According to HSE06, a complex of lithium at an interstitial site and lutetium at the hafnium position (Li_i–Lu_Hf) in monoclinic HfO2 (P21/c) (charge +1, spin 1/2, about C1 symmetry, nucleus: O with 2 Hf at 2.14 to 2.16 Å and 1 Lu at 2.31 Å, with the most spin) has a PAW-sphere p spin population of the atom of 0.628 electrons. According to HSE06, a complex of nitrogen at the oxygen position and magnesium at the aluminum position (N_O–Mg_Al) in alpha-Al2O3 (R-3c) (charge +1, spin 1/2, about C1 symmetry, nucleus: N with 1 O at 1.42 Å, 2 Al at 1.93 to 2.06 Å and 1 Mg at 2.15 Å, part of the defect and with the most spin) has a PAW-sphere p spin population of the atom of 0.513 electrons.